According to PBEsol, Cs4ZnP2 (space group R-3m, No. 166) (-0.8% biaxial strain in the (0001) plane) has an ε(0) of 9.4. At the PBEsol level, chalcopyrite ZnGeSb2 (-1.5% biaxial strain in the (001) plane) shows a calculated band gap of 0.00 eV.